DFT results

Crystal & Case & Functional & Remark & Segregation energy from its most stable site in bulk Ru (negative if bound) [eV] \\
\hline
interstitial H at the asymmetric 70° grain boundary (10 -6 -4 1)/(8 -6 -2 -9) in hcp Ru & site ranked 2 of 112 from the most stable by a learned potential, 0.99 solute atoms per nm² & DFT-PBEsol & not checked against measurements & -0.35 \\